Crystal & Case & Theory & Remark & C_Q(⁶⁹Ga) [MHz] & N↑ − N↓ in the atom's Voronoi cell [electrons] \\
\hline
hexagonal GaN & Ge_Ga-Vac_Ga, charge +1, spin 3/2, about C1 symmetry, nucleus: Ga with 4 N at 1.92 to 1.97 Å, 4.77 Å from the atom with the most spin & DD-PBE0 on HSE06 geometries & the ground state is unsure & -13.3 & -0.005 \\